First-principles data

Compound	Case	Theory	Remark	Migration barrier of the Si vacancy [eV]
Si self-diffusion in bulk diamond-cubic Si	defect charge 0	PBEsol	not checked against measurements; not relaxed in its magnetic state	0.17